Computed values

| compound | symmetry | case | functional | remark | result |
|---|---|---|---|---|---|
| the gas-phase dissociative ionization e⁻ + PMe2(tBu) → PMe(tBu)⁺ + CH3 + 2 e⁻ | - | - | B2GP-PLYP-D3(BJ)//ωB97X-D3(BJ) | not checked against measurements | minimum energy thermochemically required for the reaction at 0 K 10.34 eV |
| initially bare Ge(100), with buckled dimers (p(2×2)), then modified (added F: 3.1 per nm²) | - | recoil ejection of F from the surface, kick along the outward normal to the F atom, which has 1 F-Ge bond to the surface and is outermost, 1.28 nm² cell at 0 K | r2SCAN meta-GGA | this method missed its lab check on differences between elements' cohesive energies | vertical dissociation energy for removing a neutral fluorine atom at fixed geometry 4.74 eV |
| 4H-SiC | P63mc | Mg on Si's site next to a vacancy of Si, on the quasi-cubic site of Si and the quasi-cubic site of Si, net spin 0 μB at charge 0 and 1 μB at charge -1, in a metastable form at charge -1 | DD-r²SCAN | the same atoms are lower as another defect; the spin is unsure; may be a broken-symmetry spin state | acceptor ionization energy (0/1−) 1.84 eV; Ec − ε(0/1−) 1.66 eV |
| an N vacancy with added 2 F near the interface of Al2O3 on GaN(0001) | - | 0.9 Å into the GaN from interface 2, the N face, (000-1), of GaN against Al2O3 | HSE06 hybrid DFT | one site in one model; a lower state of another sort isn't counted; includes a wider rearrangement of the stack; its depth differs with its charge; not checked against measurements | Eb(2 F), free-atom reference, positive if bound, EF at EV(GaN) 7.20 eV |
| interstitial In in amorphous TaB2 | - | relaxed from the largest voids, mean over sites | r2SCAN meta-GGA | not checked against measurements; a learned potential made the glass | solution energy referenced to bulk In 3.74 eV |
| amorphous SiO2 between Mo(110) electrodes with 1.8 more O per nm² | - | Mo atom (bonded to 1 O at 2.38 Å, 1 B at 2.44 Å and 9 Mo at 2.61 to 3.19 Å; bonded to the added B; in the electrode's outer plane) at interstitial B (1.7 Å into the amorphous SiO2 from the electrode's outer plane) in a stack | PBEsol ΔSCF on r²SCAN geometries | atoms' shifts narrowly missed their lab check; one small model of the interface; the stack has a lower, rebuilt form; includes a wider rearrangement of the stack | Mo 3d core-level shift (CLS) referenced to the same atom in the defect-free cell -0.28 eV; initial-state contribution to the Mo 3d core-level shift relative to the same atom without the defect -0.25 eV; screening part of the defect-induced Mo 3d core-level shift (same atom, with vs. without the defect) -0.03 eV |
| gallium nitride | - | vacancy on the N sublattice neighboring Be at the Ga position (VN–BeGa), charge 0, C3v symmetry, atom: the defect's Be, with 3 N as neighbours | r2SCAN meta-GGA | - | Einstein frequency along the stiffest axis (all other atoms fixed) 667 cm⁻¹; second-highest vibrational wavenumber from the single-atom partial Hessian (all other atoms frozen) 660 cm⁻¹; lowest vibrational wavenumber from the single-atom partial Hessian (all other atoms frozen) 475 cm⁻¹ |
| amorphous Ga-Zn-O with Ga:Zn = 1:1 | - | O atom (bonded to 1 Ga and 3 Zn; 3.16 Å from the defect) at an O vacancy (charge 0; the missing O was bonded to 2 Ga and 1 Zn; nearest metals Ga at 1.6 Å, Zn at 1.7 Å, Ga at 2.8 Å, Zn at 3.0 Å and Ga at 3.2 Å) | HSE06 on r²SCAN geometries | such values missed their lab check; a learned potential made the glass; the sign means little, as η is near 1 | ¹⁷O NMR quadrupolar coupling parameter C_Q 3.40 MHz |
| α-cristobalite SiO2(101) with 4.9 single silanols per nm² | - | band of the C-C stretch of CH3 bonded to C (mixed with the Si-O stretch of O bonded to C and Si; O-C stretch of CH2 bonded to C and O; one mode per cell) at the reacting site after the step O-H* + SiMe3(OEt) → O-SiMe2(OEt)* + CH4, 1.6 nm² cell | r²SCAN+rVV10 | such values missed their lab check in r2SCAN+rVV10; the product may have lower forms | band position (harmonic approximation) 946 cm⁻¹ |
| regular Si atom (as a self-trapping site) near the interface of amorphous HfO2 on amorphous SiO2 | - | 2.9 Å into the amorphous SiO2 from interface 1, at a site bonded to 4 O, Fermi level at the VBM of amorphous HfO2 | HSE06 hybrid DFT | one site in one model; a nearby site is lower; not converged with the cell's size; not checked against measurements | E_f(-2) vs. as-built neutral site 11.97 eV |
| cubic indium oxide | - | vacancy on the In sublattice neighboring Mg at the In position (VIn–MgIn), on the In site with 6 O neighbours at a mean 2.18 Å and the In site with 6 O neighbours at a mean 2.19 Å, net spin 0 μB at charge -2 and 1 μB at charge -3, in a metastable form at charge -2 | DD-r²SCAN | one charge is never the lowest (negative U); the pair isn't bound at some charges | generalized coordinate change ΔQ, charge states -2/-3 7.44 amu^½ Å; largest shift in atomic position between the relaxed -2 and -3 charge states 1.35 angstrom |
| interstitial H near the interface of amorphous Al2O3 on SnO(001) | - | 0.0 Å into the SnO from interface 1, bonded to 1 O at charge +1, bonded to 1 Sn at charge -1 | r²SCAN+rVV10 | one site in one model; one charge is only metastable; includes a wider rearrangement of the stack; the same calculation in HSE06 missed its lab check | trap energy ET − EV for the +1/-1 transition, with respect to the SnO valence band 0.23 eV |
| glassy Ga2O3 | - | O atom (bonded to 4 Ga; 3.90 Å from the defect) at an O vacancy (charge +2; the missing O was bonded to 4 Ga; nearest metals Ga at 2.1 Å, Ga at 2.2 Å, Ga at 2.3 Å, Ga at 2.5 Å and Ga at 3.4 Å) | HSE06 on r²SCAN geometries | such values missed their lab check; a learned potential made the glass | ¹⁷O NMR quadrupolar coupling parameter C_Q 3.65 MHz |
| OH-terminated m-HfO2(-111) (terminal OH: 2.3 nm⁻², bridging OH: 2.3 nm⁻²) | - | surface Hf atom (bonded to 6 O, and to N of the adsorbate; 1.8 Å below the adsorbate-free surface's top heavy atom; one of 2 alike) beside the adsorbed product of the step O-H* + Sb(NMe2)3 → O-Sb(NMe2)2* + HNMe2, coverage 0.76 per nm² | HSE06 ΔSCF on r²SCAN+rVV10 geometries | its lab check passed, but had no case like this; its calibration, in a metal, may not carry over; the product may have lower forms; less sure, as electrons probably drifted into a level that the hole pulls down; less sure for a transition metal in a compound | BE(Hf 4f7/2) relative to E_vac of the surface prior to adsorption (single-line experimental calibration) 21.33 eV |
| InGaZnO4 (R3m) with [Ta_Zn] = 7.7×10²⁰ cm⁻³ (6.25% of all Zn sites) | - | crystal with Ga and Zn in separate layers, periodic array of neutral dopants, at the undoped r2SCAN lattice, site symmetry m, no spin-orbit coupling | TASK on r²SCAN geometries | not checked against measurements | dopant-induced VB edge shift (host-core reference) -0.073 eV; fraction of spectral weight preserved at the valence band edge 76 %; Ta-projected weight of the valence-band edge 0.1 %; host-core-aligned shift of the conduction band minimum (CBM) with doping -0.144 eV; spectral weight retained by the conduction band edge 98 %; percentage contribution of tantalum to the conduction band minimum (CBM) 0.5 % |
| cassiterite (tin dioxide) | - | Cl at the O position (ClO), charge +1 | DFT (PBEsol) | its small supercell probably lowers the symmetry | on-site spring constant k_min of chlorine in the most compliant direction 1.7 eV/Å²; on-site IFC of Cl (intermediate axis) 11.5 eV/Å²; on-site force constant of Cl along the stiffest direction 22.9 eV/Å² |
| amorphous 4:2:3 indium-gallium-zinc oxide | - | Zn atom (bonded to 5 O; 3.48 Å from the defect) at an O vacancy (charge 0; the missing O was bonded to 1 In, 1 Ga and 1 Zn; nearest metals Ga at 1.7 Å, Zn at 1.9 Å, In at 2.4 Å, Zn at 3.0 Å and Zn at 3.5 Å) | LAK on r²SCAN geometries | such values missed their lab check; a learned potential made the glass; the sign means little, as η is near 1 | ⁶⁷Zn quadrupolar coupling constant C_Q -7.2 MHz |
| Si DB (back-bond neighbors: 1 Ge, 1 O, 1 Si) near the SiO2/strained Si0.5Ge0.5(001) interface (in-plane lattice constant of Si) | - | 0.7 Å into the Si0.5Ge0.5 from interface 2, total charge 0, reaction: Si-H + HF → Si-F + H2 | HISS | one path at one site in one model; not checked against measurements | E(initial) w.r.t. isolated passivated site (q = 0) + gas-phase HF 0.20 eV; ETS − [E(neutral passivated site) + E(HF, gas)] 1.62 eV; energy of the separated products relative to the separated reactants -0.89 eV |
| Si(100)-(2×1), with one Cl on each dimer atom | - | etch step (*Si)2(*SiCl)SiCl + Cl(g) → (*Si)(*SiCl)SiCl2 + *Si• (Cl• breaking the Si-Si back bond; biaxially strained by +2%), 1.23 nm² cell | RPBE//r²SCAN+rVV10 | r2SCAN+rVV10 missed its lab check on barriers; a barrierless path may exist; semilocal DFT tends to lower or remove radicals' barriers; the saddle may be that of another motion | Ea from the adsorbed state 0.19 eV; barrier height for the reverse reaction 0.88 eV |
| surface reaction SiH2Cl2* → SiHCl2* + H* on silicon-terminated CoSi2(111) precovered with 0.7 iPr-dad/nm² | - | 1.49 nm² cell, iPr-dad: 1,4-diisopropyl-1,4-diazabutadiene | optB88-vdW//rev-vdW-DF2 | the same calculation in rev-vdW-DF2 missed its lab check on clean surfaces' barriers; the saddle is mainly another motion than the bond's breaking | Ea from the adsorbed reactant 0.44 eV; Ea of the reverse step, with the products adsorbed apart as the reference 1.43 eV; Ea,app (from the gas-phase reactant) -0.12 eV |
| cubic Y2O3 | Ia-3 | Zr on Y's site next to a vacancy of Y, charge -1, spin 1/2, on the Y site with 6 O at a mean 2.28 Å and the Y site with 6 O at a mean 2.28 Å, about C1 symmetry, nucleus: O with 3 Y at 2.15 to 2.20 Å, 3.19 Å from the atom with the most spin | PBEsol on HSE06 geometries | this charge is never the stable one | ¹⁷O Fermi contact term -3.30 MHz; electron–nuclear dipolar coupling constant T for ¹⁷O (A∥ = A_iso + 2T) -10.7 MHz; quadrupolar coupling constant χ of oxygen-17 -2.07 MHz; net spin within the atom's Voronoi cell 0.075 electrons |
| WO3 with an amorphous structure | - | reaction W-O + HBr → W-Br + H-O of one molecule with one W-O bond, at one 1.91 Å bond picked as typical, with the attacked W bonded to 5 O, and the leaving O to 2 W at an angle of 108° to the bond | r²SCAN+rVV10 | not checked against measurements; a learned potential made the glass; its cells are open ones, with large voids; the search is unsure in glasses with a metal | ΔE(free molecule + empty glass → pre-reaction complex) -0.59 eV |
| cubic nickel monoaluminide | Pm-3m | Re at the Ni position (ReNi) | RPBE on r²SCAN geometries | not checked against measurements | defect formation energy of dissolved Re, chemical potentials fixed by bulk Re and bulk Ni 1.33 eV |
| adsorbate-free Cu (111) facet | - | C atom (bonded to 2 H and 2 C; one of 2 alike) of intact adsorbed BuPO3H2, coverage 0.67 per nm² | PBEsol ΔSCF on r²SCAN+rVV10 geometries | not checked against measurements | core-level C 1s binding-energy shift (relative to C bonded to 2 H and 2 C in gaseous BuPO3H2, a mean over 2 such atoms, after adding the adsorbate-free surface's work function) -1.26 eV |